Calculated properties

ordered Zr0.5Ti0.5SeTe, Te_Se (q = 0) center in a sheet, cell size N_atoms = 36 by DFT-HSE06 => calculated gap between filled and empty levels 0.017 eV
ZrIrGa2 (space group Cmcm), (110) surface, 7.7 Å film by N12 => density of states within about 0.2 eV of the Fermi level 0.519 states/eV per atom
ordered Ga0.5Al0.5P0.5As0.5 (space group P3m1), (11-20) surface plane, 5.9-Å-thick slab by TASK => electron affinity 4.14 eV
ordered W0.5Mo2.5Al (space group P-4m2), Mn_W center, sublattice concentration 1/4 by DFT-HSE06 => density of states within about 0.4 eV of the Fermi level 0.388 states/eV per atom
PtAu (space group P4/nmm), Au_Pt (q = 0) center, cell size N_atoms = 36 by DFT-r2SCAN => mean outward shift of the defect site's first shell of neighbours 0.017 Å, largest shift of a host atom 0.020 Å
TaW3S7Se (space group Cm), W_i (q = 0) center, supercell size: 24 atoms, reference: pure elements by SG4 (remark: doubtful: it includes the strain energy of another functional's geometry) => defect formation energy 1.46 eV
Sc3Pd2Al3Si (space group P31m), V_Sc (q = 0) center, supercell size: 54 atoms, reference: pure elements by r2SCAN+D3(BJ)-ATM => defect formation energy 3.00 eV
In5NP2As2 (space group Cm) by DFT-r2SCAN => shortest distance between two atoms 2.190 Å
La3Al3Si (space group Imm2) by PET-MAD-S 1.6 (machine-learned potential) (remark: without LO-TO splitting) => top optical phonon 345 cm⁻¹
MgAl2Se4, Ge substituting for Al in a sheet, 1 in 8 by DFT-PBEsol => substitution energy 2.09 eV
SrCu3O4 (space group Pm-3n), In_Cu center, sublattice concentration 1/12 by MACE-MPA-0 (machine-learned potential) => substitution energy -1.35 eV
galena (lead sulphide) by r2SCAN50 => calculated widest gap near the Fermi level 2.657 eV, calculated gap between filled and empty levels 2.657 eV [experiment: band gap 0.4 eV (298 K)]
Ca3Pd2In3Ge (space group P31m), V_In (q = 0) center, supercell size: 27 atoms, reference: pure elements by DFT (LDA) (remark: doubtful: it includes the strain energy of another functional's geometry) => defect formation energy 1.69 eV
Cs2RbInI4 (space group P2/m), Br_I center (next to 3 Cs, 1 In and 2 Rb), sublattice concentration 1/16 by DFT-HSE06 => calculated widest gap near the Fermi level 3.695 eV, calculated gap between filled and empty levels 3.695 eV
Hf2PtSe4Te2 (space group Cm) by PET-OMat-S+D3(BJ) (machine-learned potential) (remark: doubtful: the cell is unstable against strain in DFT) => shear modulus (Hill average) 20.98 GPa, Young's modulus (Hill average) 52.28 GPa, Poisson's ratio (Hill average) 0.246
ordered Ba0.5Ca0.5TaO3 (space group P4/mmm), V_O (q = 0) center (2-fold site), cell size N_atoms = 30 by DFT-PBEsol => density of states within about 0.4 eV of the Fermi level 0.261 states/eV per atom